Simulation summary

At the harmonic transition-state theory on r²SCAN+rVV10//rev-vdW-DF2 level, IrCl(CO)₃* dissociation into IrCl(CO)₂* and CO* on Ir(111) with 5.8 preadsorbed NH per nm² (simulation cell of 1.03 nm² in the surface plane) (remark: the same calculation in rev-vdW-DF2 missed its lab check on clean surfaces' barriers; a bond is so stretched that an adsorbate may be little more than its pieces; the layer rearranges into a higher form than its reference, and a lower one may exist; may be too fast, as any rise to the separated fragments isn't counted) shows a base-10 logarithm of the forward reaction rate constant in s⁻¹ at 200 °C of 9.4, a base-10 logarithm of the forward reaction rate constant in s⁻¹ at 300 °C of 9.9 and a base-10 logarithm of the forward reaction rate constant in s⁻¹ at 400 °C of 10.2.
At the transition-state theory on RPBE//r²SCAN+rVV10 level, the etch step (*Ge)GeHF2 + HF(g) → *GeH + GeHF3(g) (HF breaking the last Ge-Ge back bond) on slab of Ge(111) whose top-layer atoms are each capped with one H (periodic slab with a lateral area of 1.25 nm²) (remark: r2SCAN+rVV10 missed its lab check on barriers) shows a log10(r/s⁻¹) for barrier crossing per vacant site from the gas at 1 Torr and 25 °C of -25.7, a log10(r/s⁻¹) for barrier crossing per vacant site from the gas at 1 Torr and 250 °C of -13.3 and a log10(r/s⁻¹) for barrier crossing per vacant site from the gas at 1 Torr and 600 °C of -6.6.
At the DFT (r2SCAN) level, a S interstitial (Sᵢ) in titanium monosilicide (TiSi) in Pnma, no. 62 (most favorable position, S surrounded by 4 Ti and 4 Si atoms) shows a S vibrational energy ħω (lowest of three modes, frozen host lattice) of 37 meV, a second-lowest of the three local vibrational mode energies of S (host atoms fixed) of 43 meV and a highest S vibrational frequency ħω in the rigid-lattice approximation of 54 meV.
According to r²SCAN+rVV10, perovskite BaTiO₃ with 1 Ba replaced by Na and 1 O by F in a supercell of 8 formula units (lowest in energy of the arrangements tried, cell shape and volume relaxed, space group P1) (remark: not checked against measurements; functionals give different space groups) has a calculated band gap Eg of 2.5 eV.
At the LAK on r²SCAN geometries level, an O atom (bonded to 3 Ga; 3.43 Å from the defect) at an O vacancy (charge +2; the missing O was bonded to 2 Ga and 2 Zn; nearest metals Ga at 2.0 Å, Zn at 2.4 Å, Ga at 2.8 Å, Zn at 2.9 Å and Zn at 3.3 Å) in a-InGaZnO (In:Ga:Zn = 1:4:1) (remark: such values missed their lab check; a learned potential made the glass) shows a C_Q (e²qQ/h) of ¹⁷O of 5.33 MHz.
According to r²SCAN on HSE06 geometries, C on O's site next to interstitial Li in monoclinic HfO2 in P21/c (charge 0, spin 1/2, on the O site with 4 Hf at a mean 2.20 Å, about C1 symmetry, nucleus: O with 3 Hf at 2.04 to 2.15 Å, 2.9 Å from the atom with the most spin) has a site spin magnetisation (Voronoi-cell integration) of 0.032 electrons.
At the r²SCAN with semicore states level, an O atom (bonded to 1 In, 1 Ga and 2 Zn at 1.93 to 2.25 Å) in a-InGaZnO (In:Ga:Zn = 5:1:6) (melt-quench model no. 6, without defects) (remark: such values missed their lab check; a learned potential made the glass) shows a C_Q (e²qQ/h) of ¹⁷O of -1.51 MHz.
According to binary-encounter-Bethe (BEB) theory on G0W0 levels//ωB97X-D3(BJ), gaseous Mo(NtBu)(NMe2) (name: (tert-butylimido)(dimethylamido)molybdenum) (remark: not checked against measurements) has a maximum total EI cross section of 29.6 Å² and an electron impact energy at maximum σ_ion of 70 eV.